DFT results

DFT (PBEsol) gives Y2Ir2In in Immm (-1.5% biaxial strain in the (100) plane) an average volume per atom of 20.6 Å³ per atom.